RhCo2 (space group Fd-3m), neutral Rh vacancy, 24-atom cell
functional: DFT-PBEsol
mean outward relaxation of the nearest neighbours around the defect: 0.000 angstrom
largest displacement magnitude among host-lattice atoms: 0.012 angstrom

calcium copper zinc phosphide Ca3Cu2Zn2P4 (space group P-3m1), Zn_Ca^{0} (next to 6 Cu and 6 P), 33-atom cell
functional: DFT-r2SCAN
mean outward relaxation of the nearest neighbours around the defect: -0.046 angstrom
largest displacement magnitude among host-lattice atoms: 0.142 angstrom

Cd3Hg3S4Se2 (space group P3m1), Va_S^{0} (site 1 of 4), 36-atom cell
functional: DFT-r2SCAN
mean outward relaxation of the nearest neighbours around the defect: -0.075 angstrom
largest displacement magnitude among host-lattice atoms: 1.335 angstrom

Mg3Pb3S4Se2 (space group C2), Va_Mg^{0} (next to 2 S and 2 Se), 36-atom cell
functional: DFT-r2SCAN
mean outward relaxation of the nearest neighbours around the defect: 0.190 angstrom
largest displacement magnitude among host-lattice atoms: 0.436 angstrom

PbB2O3F2 (space group P31m), Va_O^{0}, 24-atom cell
functional: r²SCAN+rVV10
mean outward relaxation of the nearest neighbours around the defect: -0.220 angstrom
largest displacement magnitude among host-lattice atoms: 0.302 angstrom

intermetallic Sr2Ag4In3Al (space group P-4m2), Va_In^{0} (4-fold site), 30-atom cell
functional: DFT-r2SCAN
mean outward relaxation of the nearest neighbours around the defect: -0.340 angstrom
largest displacement magnitude among host-lattice atoms: 0.389 angstrom

Cd3S2Te (space group P3m1), Cd_Te^{0}, 24-atom cell
functional: DFT-r2SCAN
mean outward relaxation of the nearest neighbours around the defect: -0.002 angstrom
largest displacement magnitude among host-lattice atoms: 0.170 angstrom

barium thallium chromium oxide BaTl2Cr2O8 (space group R-3m), Va_O^{0} (2-fold site), 26-atom cell
functional: DFT-r2SCAN
mean outward relaxation of the nearest neighbours around the defect: 0.302 angstrom
largest displacement magnitude among host-lattice atoms: 0.620 angstrom

AgSbS2 (space group P-1), neutral Ag-on-S antisite (next to 2 Ag and 1 Sb), 32-atom cell
functional: DFT-PBEsol
mean outward relaxation of the nearest neighbours around the defect: -0.029 angstrom
largest displacement magnitude among host-lattice atoms: 0.762 angstrom

ZnB2C8N8, Va_C^{0} (site 2 of 2) in a sheet, 19-atom cell
functional: DFT-HSE06
remark: doubtful: two programs disagree under PBEsol
mean outward relaxation of the nearest neighbours around the defect: -1.026 angstrom
largest displacement magnitude among host-lattice atoms: 1.086 angstrom

Ga6P4AsSb (space group P3m1), As_P^{0} (site 3 of 4), 36-atom cell
functional: DFT-r2SCAN
mean outward relaxation of the nearest neighbours around the defect: 0.061 angstrom
largest displacement magnitude among host-lattice atoms: 0.061 angstrom

intermetallic Mg2Pt9Ga (space group P4/mmm), Va_Pt^{0} (site 3 of 4), 24-atom cell
functional: DFT-r2SCAN
mean outward relaxation of the nearest neighbours around the defect: -0.015 angstrom
largest displacement magnitude among host-lattice atoms: 0.030 angstrom

intermetallic Au8AgIn2 (space group Immm), Va_Au^{0} (12-fold site), 33-atom cell
functional: DFT-r2SCAN
mean outward relaxation of the nearest neighbours around the defect: -0.062 angstrom
largest displacement magnitude among host-lattice atoms: 0.160 angstrom

intermetallic W2Ir3Co3 (space group P-6m2), Ir_Co^{0}, 24-atom cell
functional: DFT-PBEsol
mean outward relaxation of the nearest neighbours around the defect: 0.026 angstrom
largest displacement magnitude among host-lattice atoms: 0.048 angstrom

TiCoAl (space group Cmcm), neutral Ti-on-Al antisite, 36-atom cell
functional: DFT-r2SCAN
mean outward relaxation of the nearest neighbours around the defect: -0.012 angstrom
largest displacement magnitude among host-lattice atoms: 0.135 angstrom

Ta2Sn3SSe9 (space group P1), Va_Se^{0} (site 5 of 9), 30-atom cell
functional: r²SCAN+D3(BJ)
remark: doubtful: the result may have an error that comes from the set-up or the analysis
mean outward relaxation of the nearest neighbours around the defect: 0.651 angstrom

zirconium tantalum aluminum carbide ZrTa2AlC2 (space group P6_3/mmc), Va_C^{0}, 48-atom cell
functional: DFT-r2SCAN
mean outward relaxation of the nearest neighbours around the defect: 0.047 angstrom
largest displacement magnitude among host-lattice atoms: 0.054 angstrom

intermetallic BaAu3Ga2 (space group P6/mmm), Va_Au^{0}, 36-atom cell
functional: DFT-r2SCAN
mean outward relaxation of the nearest neighbours around the defect: -0.017 angstrom
largest displacement magnitude among host-lattice atoms: 0.208 angstrom

tugtupite (Na4BeAlSi4O12Cl), Va_Si^{0}, 46-atom cell
functional: DFT-r2SCAN
mean outward relaxation of the nearest neighbours around the defect: 0.163 angstrom
largest displacement magnitude among host-lattice atoms: 0.383 angstrom

gold rhodium oxide AuRhO2 (space group P6_3/mmc), Au_Rh^{0}, 32-atom cell
functional: DFT-r2SCAN
mean outward relaxation of the nearest neighbours around the defect: 0.128 angstrom
largest displacement magnitude among host-lattice atoms: 0.129 angstrom

Ta3NbC2N2 (space group P-6m2), neutral Ta-on-Nb antisite, 32-atom cell
functional: DFT-r2SCAN
mean outward relaxation of the nearest neighbours around the defect: -0.008 angstrom
largest displacement magnitude among host-lattice atoms: 0.008 angstrom

ScTiNi4Ga2 (space group P-6m2), neutral Sc vacancy, 32-atom cell
functional: DFT-r2SCAN
mean outward relaxation of the nearest neighbours around the defect: -0.022 angstrom
largest displacement magnitude among host-lattice atoms: 0.060 angstrom

hafnium tantalum carbide HfTa3C4 (space group I4/mmm), Va_C^{0} (next to 1 Hf and 5 Ta), 32-atom cell
functional: DFT-r2SCAN
mean outward relaxation of the nearest neighbours around the defect: 0.060 angstrom
largest displacement magnitude among host-lattice atoms: 0.069 angstrom

Ta2TiSi3C6 (space group P3m1), neutral Si-on-Ta antisite (site 2 of 2), 36-atom cell
functional: DFT-r2SCAN
mean outward relaxation of the nearest neighbours around the defect: -0.160 angstrom
largest displacement magnitude among host-lattice atoms: 0.235 angstrom